Simulation summary

Task: estimate the PBEsol ΔSCF on HSE06 geometries result for an In atom (bonded to 3 O at 2.08 to 2.16 Å and 1 N at 2.16 Å; bonded to the added N; 6.0 Å into the amorphous InGa3Zn2O8 from the other interface) at an O vacancy with added N (charge -1; 6.2 Å into the amorphous InGa3Zn2O8 from the interface) in a stack of amorphous InGa3Zn2O8 with an amorphous HfO2 overlayer (remark: atoms' shifts narrowly missed their lab check; one small model of the interface; includes a wider rearrangement of the stack).
Answer: core-level In 3d binding-energy shift (relative to the mean line inside the amorphous InGa3Zn2O8 without the defect) -0.06 eV, initial-state part of the In 3d shift (relative to the mean line inside the amorphous InGa3Zn2O8 without the defect) 0.07 eV and final-state (screening) part of the In 3d shift (relative to the mean line inside the amorphous InGa3Zn2O8 without the defect) -0.13 eV

Q: What does HSE06 ΔSCF on r2SCAN geometries give for an In atom (with a share of the trapped electrons; neighbours O at 2.09, 2.21, 2.30 and 2.38 Å; nearest metal In at 3.06 Å; 1.84 Å from the defect) at an O vacancy with one H 2.8 Å away (charge -1; as H on metal; the missing O was bonded to 4 In; the metals nearest to the vacant site are In at 1.8 Å, In at 2.1 Å, In at 2.1 Å, In at 2.6 Å and In at 3.7 Å) in amorphous In2O3 (remark: not checked against measurements; a learned potential made the glass; it may ionize in a larger cell; metals trap two of the electrons, and in HSE06 such forms are almost never as stable as charge +1; without the cell's charged background, about 0.2 eV higher per unit of positive charge)?
A: The core-level In 3d binding-energy shift (relative to its element's mean in the defect-free film) is -0.44 eV.

Task: estimate the r2SCAN ΔSCF result for an In atom (neighbours O at 2.05, 2.16, 2.16, 2.19 and 2.25 Å; nearest metal In at 3.02 Å; 2.42 Å from the defect) at an O vacancy (charge +2; the missing O was bonded to 2 In and 2 Zn; nearest metals Zn at 2.0 Å, In at 2.2 Å, Zn at 2.3 Å, In at 2.4 Å and In at 3.6 Å) in amorphous In-Zn oxide (In:Zn = 2:1) (remark: not checked against measurements; a learned potential made the glass; includes a lasting rearrangement of the glass; without the cell's charged background, about 0.2 eV higher per unit of positive charge).
Answer: core-level In 3d binding-energy shift (relative to its element's mean in the defect-free film) 0.45 eV

Task: estimate the LAK ΔSCF on r2SCAN geometries result for a metal with a share of the trapped electrons at an O vacancy holding one H (charge -1; with two electrons trapped on metals) in amorphous In-Ga-Zn oxide (In:Ga:Zn = 1:1:2) (remark: not checked against measurements; a learned potential made the glass; without the cell's charged background, about 0.2 eV higher per unit of positive charge; some sites may ionize in a larger cell; some sites include a lasting rearrangement of the glass; most sites are probably less stable than at charge +1).
Answer: core-level In 3d binding-energy shift (relative to its element's mean in the defect-free film, mean over the 7 sites where it's bonded to 3 O) -0.23 eV and core-level In 3d binding-energy shift (relative to its element's mean in the defect-free film, mean over the 12 sites where it's bonded to 4 O) -0.48 eV

Q: What does HSE06 ΔSCF on r2SCAN geometries give for an In atom (with a share of the trapped electrons; neighbours O at 2.14, 2.21 and 2.22 Å; nearest metal In at 2.86 Å; 5.94 Å from the defect) at interstitial H (charge -1; as a hydroxyl; nearest metals Ga at 2.4 Å, Ga at 2.5 Å, Ga at 2.6 Å, Ga at 3.0 Å and In at 3.1 Å) in amorphous mixed oxide of indium, gallium and zinc in the atomic proportions 1:4:1 (remark: not checked against measurements; a learned potential made the glass; metals trap two of the electrons, and in HSE06 such forms are almost never as stable as charge +1; without the cell's charged background, about 0.2 eV higher per unit of positive charge)?
A: The core-level In 3d binding-energy shift (relative to its element's mean in the defect-free film) is -0.19 eV.

Q: What does HSE06 ΔSCF on r2SCAN geometries give for an In atom (with a share of the trapped electrons; neighbours O at 2.08, 2.26 and 2.45 Å; H at 2.03 Å; nearest metal Ga at 2.71 Å; 1.5 Å from the defect) at an O vacancy with one H 2.7 Å away (charge -1; as H on metal; the missing O was bonded to 2 In and 1 Ga; the metals nearest to the vacant site are In at 1.5 Å, Ga at 1.7 Å, In at 2.9 Å, Zn at 3.2 Å and In at 3.3 Å) in amorphous mixed oxide of indium, gallium and zinc in the atomic proportions 3:1:1 (remark: not checked against measurements; a learned potential made the glass; metals trap two of the electrons, and in HSE06 such forms are almost never as stable as charge +1; includes a lasting rearrangement of the glass; without the cell's charged background, about 0.2 eV higher per unit of positive charge)?
A: The core-level In 3d binding-energy shift (relative to its element's mean in the defect-free film) is -0.10 eV.